Simulation summary

Compound  Symmetry  Case  Functional  Result
TaSiC$_{2}$  P6$_{3}$mc  +1.5% uniaxial strain along [1-100]  GGA-PBE  volume 12.5 Å³/atom
GaB$_{3}$P$_{4}$  P$\bar{4}$3m  -  SCAN  volume 13.6 Å³/atom
BaSr$_{2}$Zr$_{3}$O$_{9}$  P4/mmm  -  r²SCAN  mean electron mass 0.52 m_e
PrBiTe2Cl2  P4mm  +0.5% uniaxial strain along [110]  PBE+D3(BJ)  volume 27.4 Å³/atom